Computed values

We ran DFT-PBE on orthorhombic PtPdVSi (Pmc2₁, No. 26) and found that its density of states N(E) averaged over approximately E_F ± 0.2 eV is 0.815 states/eV per atom, its spin polarisation near the Fermi level is 29.54 % and its largest single-site spin moment (m_max) is 1.076 Bohr magnetons. When monoclinic CsYAl₈ (C2/m, No. 12) is calculated with DFT-PBE, the density of states N(E) averaged over approximately E_F ± 0.2 eV is 0.247 states/eV per atom. We ran DFT (LDA) on rhombohedral HfZrCN (R3m, No. 160) (under biaxial strain of -1.5% in the (0001) plane) and found that its density of states N(E) averaged over approximately E_F ± 0.2 eV is 0.239 states/eV per atom and its average electron speed at the Fermi level is 8.450 10⁵ m/s. We ran LAK on orthorhombic SnPbGe₂ (Pmn2₁, No. 31) (under biaxial strain of -2% in the (001) plane) and found that its density of states N(E) averaged over approximately E_F ± 0.2 eV is 0.054 states/eV per atom.